First-principles data

## free-standing (001) slab of polar orthorhombic (Pca21) HfO2 with 6 cation layers, c as polar axis, positive polar surface decorated with Cl⁻ and negative one with H⁺, areal density 1 per 26 Å² each
r²SCAN+rVV10 results
remark: not checked against measurements; rough, as the bare film leaves this phase
HCl uptake energy of the bare film, normalised to the number of charge pairs placed on its faces (negative if favourable): -1.424 eV

## a free-standing (011) film of 8 cation layers cut from polar orthorhombic (Pca21) ZrO2, polar axis c, at +1.5% biaxial strain, with 1 × (OH⁻ added on the positive face and H⁺ added on the negative face) per 39 Å² cell
PBEsol on r²SCAN+rVV10 geometries results
remark: not checked against measurements; rough, as the bare film leaves this phase
H2O uptake energy of the bare film, normalised to the number of charge pairs placed on its faces (negative if favourable): -0.660 eV

## free-standing (001) slab of polar orthorhombic (Pca21) Hf0.5Zr0.5O2 with 6 cation layers, c-axis polarization, alternating hafnium and zirconium planes, uptake of 4 H2O per face, negative face gaining 1 H⁺ from the positive face, both per 26 Å² cell
PBEsol on r²SCAN+rVV10 geometries results
remark: not checked against measurements; rough, as the bare film leaves this phase
total adsorption energy E_ads of H2O per cell, referenced to the clean film (negative = exothermic): -8.815 eV